First-principles data

bare m-ZrO2(-111) surface, F atom (bonded to S; one of 5 alike) of intact adsorbed SF6, coverage 0.75 per nm²
functional: r2SCAN ΔSCF on r2SCAN+rVV10 geometries
remark: not checked against measurements
F 1s CLS in the initial-state approximation, relative to F bonded to S in isolated SF6 molecules: 0.72 eV